Compound & Symmetry & Case & Functional & Remark & Isotropic ¹⁴N hyperfine coupling a [MHz] & Axial ¹⁴N hyperfine coupling b (A∥ = a + 2b) [MHz] \\
\hline
wurtzite AlN & P63mc & Zr on Al's site next to a vacancy of Al, charge -1, spin 1/2, about C1 symmetry, nucleus: N with 4 Al at 1.89 to 1.90 Å, 2.89 Å from the atom with the most spin, the lower in isotropic coupling's size of 2 such & r2SCAN on HSE06 geometries & in a test radical the isotropic part was over 25% off the all-electron value & 4.68 & 2.11 \\
h-BN & - & Al–N defect pair (Al_B–N_B), at the measured lattice, charge +1, spin 1/2, about C1 symmetry, nucleus: N with 1 N at 1.40 Å and 2 B at 1.47 to 1.52 Å, 1.4 Å from the atom with the most spin & r2SCAN on HSE06 geometries & in a test radical the isotropic part was over 25% off the all-electron value & 2.56 & 5.63 \\